DFT results

## monoclinic FeYC₂ in Cc
PBEsol results
mean Y–neighbor distance (14 nearest neighbors): 2.755 Å